Calculated properties

crystal, symmetry, method, formation energy per atom [eV atom⁻¹]
Tl₂Ni(PO₄)(OH), P2₁, r2SCAN, -1.51